First-principles data

SiH2(NEt2)2 adsorbed on TiN(111), with a full layer of O in the places of the next N, coverage 0.68 per nm², intact
functional: r²SCAN+rVV10
remark: an idealized termination; at best metastable, as a reacted form is lower in r2SCAN+rVV10; a bond of the surface opens
shortest adsorbate–surface N–Ti distance: 2.12 Å
maximum change in Si–N bond length upon adsorption: 0.138 Å
maximum change in C–N bond length upon adsorption: 0.050 Å
maximum change in Si–H bond length upon adsorption: -0.010 Å

SiH2(NEt2)2 adsorbed on bare C54-TiSi2(001), coverage 0.64 per nm², intact
functional: rev-vdW-DF2
remark: partly dissociated, with a bond stretched by over 18%; the thin slab distorts; the surface is metastable, as it has a lower form
shortest adsorbate–surface N–Ti distance: 2.19 Å

atomic N adsorbed on fluorinated anatase TiO2(101), with 5.2 terminal F and 5.2 bridging F per nm², coverage 0.86 per nm²
functional: r²SCAN+rVV10
remark: a bond of the surface opens
shortest adsorbate–surface N–Ti distance: 2.01 Å
shortest adsorbate–surface N–O distance: 1.29 Å